| crystal | symmetry | case | functional | result | experimental value |
|---|---|---|---|---|---|
| CsCl-type SrTe | Pm-3m | - | TPSS | lowest photon energy hν with α ≥ 10 μm⁻¹ 1.928 eV; 589 nm reflectivity 30.14 %; n at 589 nm 3.305; k at 589 nm 0.626; n at 193 nm 1.280; k at 193 nm 2.324 | SrTe (Fm-3m): refractive index 2.408 (at 589 nm) |
| Ga7AlTe2Se6 | P3m1 | at 6 GPa | r2SCAN+D3(BJ) | mean atomic volume 22.8 Å³/atom | - |
| C10H6Cl2N2S2 | P-1 | - | DD-r2SCANH | calculated electronic band gap 4.47 eV | - |
| Nb2BiS6 | C2/m | (001) in-plane biaxial strain of -1.5%, no out-of-plane cell relaxation | HSE | calculated electronic band gap 0.00 eV | - |